Formula & Space group & Case & Method & Remark & Result \\
\hline
LaIrSi & P213 & r2SCAN structure & LAK & - & mean Fermi velocity 4.59 ×10⁵ m/s \\
ZnCl$_2$ + Si$_2$H$_6$ → Zn(SiH$_3$)Cl + SiH$_3$Cl (silylation, gas phase) & - & - & ωB97M-V//ωB97X-D3(BJ) & not checked against measurements & activation enthalpy at 298 K (from separated reactants, singlet path) 116.2 kJ/mol \\
AsH3 adsorbed on bare Pt(111) & - & coverage 0.94 per nm², intact & r2SCAN+rVV10 & at best metastable, as a reacted form is lower in r2SCAN+rVV10 & net Bader charge on the adsorbate 0.47 e; work function change on adsorption -1.01 eV \\
reaction Ni(Cp)* → Ni(cyclo[CCHCHCHCH])* + H* on Al/Ni-terminated NiAl(110) & - & - & r2SCAN+rVV10//rev-vdW-DF2 & the same calculation in rev-vdW-DF2 missed its lab check & activation barrier from the adsorbed reactant 1.90 eV \\